Within PBEsol+DMFT, Mn2B [I4/mcm] is found to have a largest lasting magnetic moment of any d shell in the paramagnetic regime of 0.363 μ_B and a largest instantaneous d-shell magnetic moment of 1.996 μ_B.